r²SCAN+SOC gives Si substituting for Ga (Si_{Ga}) in rhombohedral Ga2Ti5C3 [#166] (1-in-8 replacement) a DOS within ~0.4 eV of EF of 0.303 states/eV per atom.